Calculated properties

- electron-impact ion-pair formation from gas-phase SiClBr3 giving SiBr3⁺ and Cl⁻: PBE0-D3(BJ)//ωB97X-D3(BJ) (remark: not checked against measurements) minimum energy thermochemically required for the reaction at 0 K 8.54 eV